{"compound": "NaRa4B3N6", "space_group": "Im-3m", "method": "r2SCAN", "highest ν_NQR(B) [MHz]": 1.65, "electric field gradient Vzz at N [×10²¹ V/m²]": -0.138, "N quadrupolar asymmetry parameter ηQ": 0.00, "abs(CQ) for N [MHz]": 0.068, "highest ν_NQR(N) [MHz]": 0.051}
{"compound": "strontium magnesium tin nitride (SrMg3SnN4)", "space_group": "Cm", "method": "r2SCAN", "elastic stiffness C46 [GPa]": -3.3}
{"compound": "CrP2O7", "space_group": "P2_1/c", "method": "r2SCAN+U", "formation enthalpy [eV atom⁻¹]": -2.30}
{"compound": "potassium manganese uranium selenide (K3MnU2Se6)", "space_group": "C2/m", "method": "r2SCAN+rVV10", "calculated band gap [eV]": 0.33}
{"compound": "Na3Sc(BO3)2", "space_group": "P2_1/c", "method": "r2SCAN", "hole effective mass at 12° from the a axis [m_e]": 1.6, "hole effective mass along the b axis [m_e]": 1.9, "mh at 12° to the (001) plane normal [m_e]": 20}
{"compound": "CaAc2InN", "space_group": "P4/mmm", "method": "r2SCAN+rVV10", "minimum Ca–N interatomic distance [Å]": 2.49, "minimum Ac–N interatomic distance [Å]": 2.67, "minimum Ac–In interatomic distance [Å]": 3.65}
{"compound": "GeSF2", "space_group": "Pnna", "method": "r2SCAN+rVV10 shifted to the HSE06 gap", "energy at which direct absorption first reaches 1 per micrometre [eV]": 4.57, "calculated absorption threshold measured from the band-gap energy [eV]": 0.26, "energy at which direct absorption first reaches 10 per micrometre [eV]": 5.01, "α_dir(589 nm) [per μm]": 0.00, "ideal PCE at 0.5 μm absorber thickness (direct transitions only) [%]": 0.0}
{"compound": "strontium rhodium protactinium oxide (Sr2RhPaO6)", "space_group": "Fm-3m", "method": "r2SCAN", "mean Sr Bader volume [Å3]": 17.6, "mean Rh Bader volume [Å3]": 11.3, "mean Pa Bader volume [Å3]": 14.7, "mean O Bader volume [Å3]": 13.6}
{"compound": "MgZn2-type CsNa2", "method": "r2SCAN", "number of electrons in occupied 5p states per Cs atom": 6.0, "occupied Cs 5p band center relative to the Fermi level [eV]": -10.88}
{"compound": "C14H15ClO2", "space_group": "P2_1", "method": "r2SCAN+rVV10", "formation enthalpy [eV atom⁻¹]": -0.19}
{"compound": "Li3Cr2O5", "space_group": "P-1", "method": "r2SCAN+U", "mean-field ordering temperature [K]": 157, "ΘCW [K]": 17, "bandwidth of spin-wave excitations [meV]": 67, "maximum magnon velocity v_max [km/s]": 4.4, "smallest spin wave velocity [km/s]": 0.41}
{"compound": "potassium sodium scandium chloride (KNa2ScCl6)", "space_group": "R3", "method": "r2SCAN+rVV10", "ΔE(VB1–VB2) [eV]": 0.00}
{"compound": "Ba3Sr3Ag4", "space_group": "Amm2", "method": "r2SCAN", "intraband plasma frequency [eV]": 2.03, "root mean square (RMS) electron velocity on the Fermi surface [×10⁵ m/s]": 2.88, "figure of merit ρ0λ [×10⁻¹⁶ Ω m²]": 36.6, "smallest principal plasma frequency [eV]": 1.85, "largest principal value of ωp [eV]": 2.12, "ρ × λ (best axis) [×10⁻¹⁶ Ω m²]": 32.9}
{"compound": "lithium manganese neptunium selenide (Li3MnNp3Se8)", "space_group": "R-3m", "method": "r2SCAN", "Mn 3d partial density of states at the Fermi level per eV per Mn atom": 0.49, "Np 6d partial density of states at the Fermi level per eV per Np atom": 0.10, "Np 5f partial density of states at the Fermi level per eV per Np atom": 0.91, "Se 4p partial density of states at the Fermi level per eV per Se atom": 0.34}
{"compound": "YRuGeSi", "space_group": "P2_1/m", "method": "r2SCAN", "worst-axis ρ0λ [×10⁻¹⁶ Ω m²]": 32.1}
{"compound": "C14 ZrAl2", "space_group": "P63/mmc", "method": "r2SCAN", "bare conduction-electron plasma energy Ep [eV]": 2.26, "lowest unscreened intraband plasma energy over electric-field directions [eV]": 2.12, "ħω of the lowest plasmon [eV]": 16.62, "solar absorptance at zero transmittance [%]": 43, "fraction of daylight transmitted by a 10-nm-thick film [%]": 18, "hyperbolic bandwidth [eV]": 0.00}
{"compound": "barium copper phosphide (BaCu4P10)", "space_group": "R3m", "method": "r2SCAN", "number of electrons in occupied 5p states per Ba atom": 6.0, "centre of gravity of the occupied Ba 5p states with respect to the top of the valence band [eV]": -13.24, "number of electrons in occupied 3d states per Cu atom": 9.7, "centre of gravity of the occupied Cu 3d states with respect to the top of the valence band [eV]": -2.99, "number of electrons in occupied 3p states per P atom": 3.7, "centre of gravity of the occupied P 3p states with respect to the top of the valence band [eV]": -4.11}
{"compound": "AgGa(SO4)2", "space_group": "C2/m", "method": "GW (G0W0@r2SCAN)", "calculated band gap [eV]": 6.28}
{"compound": "lanthanum nickel silver germanide (LaNiAgGe2)", "space_group": "I-4m2", "method": "r2SCAN", "DOS at EF [per eV per atom]": 0.43}
{"compound": "RbRuBrCl6", "space_group": "P1", "system": "99Ru Mössbauer parameters", "method": "r2SCAN+rVV10", "Ru IS vs. Ru metal [mm/s]": -0.35, "eQV_zz(Ru) [mm/s]": 1.03, "electric field gradient Vzz at Ru [×10²¹ V/m²]": 13.4, "Ru quadrupolar asymmetry parameter ηQ": 0.11}
{"compound": "Ca3Mg3InGa2 intermetallic", "space_group": "P-62m", "method": "r2SCAN", "imaginary part of the interband dielectric function at 3 eV": 9.1, "imaginary part of the interband dielectric function at 5 eV": 2.9}
{"compound": "Sc2MgIn3 intermetallic", "space_group": "Cmmm", "method": "r2SCAN", "bare conduction-electron plasma energy Ep [eV]": 3.82, "lowest unscreened intraband plasma energy over electric-field directions [eV]": 2.72, "ħω of the lowest plasmon [eV]": 12.51, "solar absorptance at zero transmittance [%]": 41, "fraction of daylight transmitted by a 10-nm-thick film [%]": 19, "hyperbolic bandwidth [eV]": 0.00}
{"compound": "RaTlBi intermetallic", "space_group": "P3m1", "method": "r2SCAN+rVV10", "volume [Å³/atom]": 39.8}
{"compound": "sodium plutonium titanium sulfide (Na3Pu2TiS6)", "space_group": "C2/m", "method": "r2SCAN", "on-site magnetic moment m_Pu [μ_B]": 4.71, "on-site magnetic moment m_Ti [μ_B]": 0.86}